Computed values

Within DFT-r2SCAN, interstitial O in amorphous In-Ga-Zn oxide (In:Ga:Zn = 2:1:2) (charge -2, as an oxide ion, with O bonded to Zn at 1.95 Å, Zn at 1.98 Å, Ga at 2.03 Å, In at 2.29 Å) (remark: a learned potential made the glass) is found to have an ω_max of the defect (harmonic, host fixed) of 564 1/cm.
a single F-for-O substitution in an amorphous oxide with cation composition In:Ga:Zn = 5:1:6 (charge +1, as a fluoride ion, with F bonded to In at 2.17 Å, In at 2.28 Å, In at 2.38 Å) was studied in DFT-r2SCAN (remark: a learned potential made the glass), where its ω_max of the defect (harmonic, host fixed) equals 388 1/cm and its net Bader charge of that fluorine atom equals -0.81 e.
Within DFT-r2SCAN, F occupying the oxygen site in underdense a-InGaZnO₄ (ρ = 4.75 g cm⁻³) (charge +1, as a fluoride ion, with F bonded to Zn at 2.05 Å, Zn at 2.07 Å, In at 2.13 Å) (remark: a learned potential made the glass) is found to have an ω_max of the defect (harmonic, host fixed) of 419 1/cm and a net Bader charge of that fluorine atom of -0.79 e.
Within DFT-r2SCAN, F on O's site in amorphous Ga-Zn oxide (Ga:Zn = 1:2) (charge +1, as a fluoride ion, with F bonded to Zn at 1.98 Å, Zn at 1.99 Å) (remark: a learned potential made the glass) is found to have an ω_max of the defect (harmonic, host fixed) of 382 1/cm and a net Bader charge of that fluorine atom of -0.78 e.